At the r²SCAN+rVV10 level, Mo2ZrO8 in P-3m1 shows an E_form of -2.53 eV per atom. At the r²SCAN+rVV10 level, GaBa in Cmcm shows an E_form of -0.45 eV per atom. According to r²SCAN+rVV10, Cu2WS4 in P-42m has an E_form of -0.51 eV per atom. According to r2SCAN, VGa4 in Im-3m has an E_form of -0.10 eV per atom. According to r²SCAN+rVV10, CoRhO4H2 in Cm (no spin) has an E_form of -1.13 eV per atom. According to r2SCAN, Pb3TiO6 in R3 has an E_form of -1.77 eV per atom. At the r2SCAN level, Hg2RhU2 in I4/mmm shows an E_form of -0.19 eV per atom. According to r2SCAN, L13 CuPt3 has an E_form of -0.14 eV per atom.